Simulation summary

| compound | case | method | remark | minimum bond distance r_min(N–F) [Å] | longest N-F bond distance [Å] | N(adsorbate)-Ge(surface) bond distance [Å] | height above the topmost non-hydrogen atom of the adsorbate-free surface [Å] |
|---|---|---|---|---|---|---|---|
| Si0.5Ge0.5(100) with Si–OH and Ge–H on every dimer, alternating sides along the dimer row | N atom (in F2N; bonded to 2 F, and to Ge of the surface) of reacted NF3 (split into F2N (on Ge) and F (on Si)), coverage 0.82 per nm² | r2SCAN+rVV10 | one random arrangement of the alloy; other products may be lower | 1.43 | 1.44 | 2.00 | 0.4 |